Task: estimate the r2SCAN+rVV10 result for Nb5Ge3C (P63/mcm).
Answer: E$_{form}$ -0.64 eV per atom

Q: What does r2SCAN give for PdPtAu (P4/nmm)?
A: The E$_{form}$ is -0.04 eV per atom.

Q: What does r2SCAN give for ordered Ba$_{0.75}$Ca$_{0.25}$Al$_2$O$_4$ (P$\bar{3}$1m)?
A: The E$_{form}$ is -3.32 eV per atom.

Task: estimate the r2SCAN+rVV10 result for InMoAs$_{22}$Te$_{12}$Se$_{24}$ (Pm).
Answer: E$_{form}$ -0.12 eV per atom